{"compound": "rhenium iron cobalt germanide ReFeCoGe", "space_group": "F-43m, cubic", "method": "HSE06", "remark": "doubtful: it includes the strain energy of another functional's geometry", "formation enthalpy [eV per atom]": 0.27}
{"compound": "ordered Cs0.5Rb0.5Cu2As", "space_group": "Pmm2, orthorhombic", "method": "MACE-MPA-0 (machine-learned potential)", "formation enthalpy [eV per atom]": -0.16}